DFT results

PBEsol run on Sc4Ir2CuAgAl8 (Cm) finished: formation energy = -0.64 eV per atom
MACE-MPA-0 (machine-learned potential) run on CuPd4O8 (R3m) finished: formation energy = -0.44 eV per atom
r2SCAN run on ordered AcOBr0.25Cl0.75 (I4mm) finished: formation energy = -3.48 eV per atom
r2SCAN run on KRb3CdP2 (R3m) finished: formation energy = -0.44 eV per atom
PBEsol run on LaAu2In2 (I4/mmm) finished: formation energy = -0.61 eV per atom
PET-MAD-S 1.6+D3(BJ) (machine-learned potential) run on Li4V4Os4SnPb3 (P-43m) finished: formation energy = 0.10 eV per atom
PBEsol+D3(BJ) run on elpasolite Cs2NaLaBr6 (Fm-3m) finished: formation energy = -2.25 eV per atom
PBEsol run on ordered Ba0.5Ca0.5Al2O4 (Pm) finished: formation energy = -3.07 eV per atom
HSE06 run on Y2FeC2 (C2/m) (remark: doubtful: it includes the strain energy of another functional's geometry) finished: formation energy = -0.20 eV per atom
r2SCAN run on W4Co8Ni3Pt (I4/mmm) finished: formation energy = 0.11 eV per atom
r²SCAN+D3(BJ) run on ordered GaSe0.75S0.25 (Pmc21) finished: formation energy = -0.72 eV per atom
HSE06 run on TiPd2In (Fm-3m) (remark: doubtful: it includes the strain energy of another functional's geometry) finished: formation energy = -0.73 eV per atom